First-principles data

We ran SOGGA on a neutral Co vacancy (VCo) (next to 11 Co and 1 Ti) in Co8 Ti1 (I4/mmm) (Ti-rich case, periodic cell with 27 atoms) (remark: doubtful: it includes the strain energy of another functional's geometry) and found that its formation energy is 2.30 eV.
When the (11-20) ordered In0.25Al0.75As surface (P3m1) (4.1 Å thin film) is calculated with N12-SX, the ionization energy is 5.94 eV.
We ran HISS on the (100) surface of CoGe2 (cobalt digermanide) (C2/m) (7.2 Å thin film) and found that its density of states within about 0.2 eV of the Fermi level is 0.300 states/eV per atom.
We ran GGA-PBEsol on Ca2H3F (Pmc21) and found that its electron effective mass is 1.50 electron masses.
We ran r²SCAN on GaAl3N2SbAs (Cm) (remark: doubtful: it includes the strain energy of another functional's geometry) and found that its energy of mixing from GaAl3N2Sb2 and GaAl3N2As2 in the Cmm2 structure is 39.16 meV/atom.
We ran r²SCAN on Al1 In3 N3 P1 (P3m1) and found that its density of states within about 0.4 eV of the Fermi level is 0.073 states/eV per atom.
We ran r²SCAN on ordered Ba0.25Sr0.75O2 (Fmmm) and found that its formation energy is -2.10 eV per atom.
We ran GGA-PBEsol on La3 Mg2 Sr1 (P4/mmm) and found that its volume is 34.2 Å³ per atom.
We ran HSE on SrAu2SiSe4 (I222) and found that its formation energy is -0.80 eV per atom.
We ran GGA-PBEsol on the (110) Ag1 Au1 Cu2 surface (Pmmm) (6.6 Å thin film) and found that its density of states within about 0.2 eV of the Fermi level is 0.314 states/eV per atom.
We ran DFT-LDA on Te substituting for Se in Cd2SSe (P-4m2) (1 in 8) (remark: doubtful: it includes the strain energy of another functional's geometry) and found that its substitution energy is 0.47 eV.
When the (001) Al2 Pd1 Pt8 surface (C2/m) (11.9 Å thin film) is calculated with EAM (force field), the surface energy is 2.03 J/m².